Calculated properties

At the PET-OMat-S (machine-learned potential) level, the cadmium tin selenide Cd5Sn3Se8 (space group R-3m) (+1.5% biaxial strain in the (0001) plane) (remark: without LO-TO splitting) shows a highest zone-center phonon frequency of 138 cm-1.
According to PBEsol, the zinc thallium selenide ZnTl2Se4 (space group P-42m) has a shear modulus (Hill average) of 16.32 GPa, a Young's modulus (Hill average) of 42.12 GPa, an elastic constant C11 of 46.36 GPa, an elastic constant C12 of 25.46 GPa, an elastic constant C13 of 28.04 GPa and an elastic constant C33 of 46.47 GPa.
According to r²SCAN, Cd2YSbO6 (space group R3) has a calculated band gap of 2.5 eV.
According to HSE06, the Sc-Zr-Ru-Co compound ScZrRuCo (space group P4mm) (+2.4% biaxial strain in the (100) plane) (remark: without LO-TO splitting) has a highest zone-center phonon frequency of 299 cm-1.
At the PBEsol level, BaCa3O4 (space group P4/mmm) shows a volume of 16 Å³/atom.
According to r²SCAN, monoclinic Cu2SiS3 (space group Cc) (+3.6% uniaxial strain along [001]) has a volume of 18 Å³/atom.
According to r2SCAN+SOC, CsHTe3 (space group P21) has a volume of 41 Å³/atom.
At the r²SCAN level, Ge4S7Te (space group R3m) shows a volume of 21 Å³/atom.
According to PBE0, SnSi3 (space group P-4m2) has a calculated smallest direct gap of 1.739 eV.
According to HSE06, BeCu2SnSeS3 (space group P1) (at 10 GPa) has a calculated smallest direct gap of 1.955 eV.
According to mTASK, TiZrSSe3 (space group P1) has a calculated band gap of 0.8 eV.
According to PBEsol, kesterite Ag2ZnSnTe4 has an elastic constant C44 of 22.05 GPa, a Poisson's ratio (Hill average) of 0.347, a longitudinal speed of sound in a polycrystal of 3.353 km/s, a transverse speed of sound in a polycrystal of 1.625 km/s and an elastic Debye temperature of 172.7 K.